Compound, System, Method, Remark, Result
Hf diffusion along the Σ7 (21-30)[0001] symmetric tilt grain boundary in hcp Ru, -, DFT (PBEsol), the same calculation in r2SCAN missed its lab check, excess energy of Hf on a substitutional site over the most favorable Hf configuration there 0.00 eV; energy of the Hf_Ru–v_Ru pair above the most favourable Hf configuration there 1.26 eV; energy of the Hf interstitial/interstitialcy relative to the lowest-energy Hf configuration there 1.03 eV
diffusive transport of hafnium along the Rh(111)/TiN(111) coincidence interface (TiN terminated by Ti), "16:13 heterointerface supercell, azimuthal angle 13.9°, misfit strain of -0.4% and -0.4% accommodated in TiN", DFT (PBEsol), the same calculation in r2SCAN missed its lab check; an idealized interface, excess energy of Hf on a substitutional site over the most favorable Hf configuration there 0.00 eV